Cu<sub>2</sub>Si<sub>2</sub>Sr (space group I4/mmm) was studied in DFT (r2SCAN), where its share of sunlight that a flat surface absorbs equals 44 %, its plasmonic quality −ε1/ε2 at 800 nm equals 0.72, its reflectance at 800 nm equals 59 %, its transmittance of daylight through a film 10 nm thick equals 43 % and its contrast of the reflectance between polarisations at 800 nm equals 25 points.
As2P2S4 (space group C2/c) was studied in DFT (r2SCAN), where its density equals 2.68 g/cm³ and its cohesive energy equals 3.21 eV/atom.